compound  system  functional  remark  Arrhenius E$_{a}$ of the reaction from the adsorbed state at 250 °C [eV]  lg(k/s⁻¹) for the reaction starting from the adsorbed state, 250 °C  log10(k_−1/s⁻¹) for the reverse step at 250 °C  log10 of the reaction probability at 250 °C
amorphous SiO$_{2}$ with 4.1 OH/nm²  reaction O-H* + HfCp(OMe)3 → O-Hf(C5H5)(OMe)2* + MeOH (HfCp(OMe)3 = (cyclopentadienyl)trimethoxohafnium) at a full inhibitor layer of bis(dimethylamino)dimethylsilane (bound by SiMe2(NMe2)2 + H* → SiC4H12N* + C2H7N; 2.1 per nm²), less one molecule per cell,, 1.45 nm² supercell, gas pressure 10 Pa  transition-state theory on rev-vdW-DF2//r2SCAN+rVV10  not checked against measurements; one patch of a glass that a learned potential made; the reference layer relaxed to a lower form; the slab has a lower form; with estimated vibrations  0.31  6.1  10.5  -5.7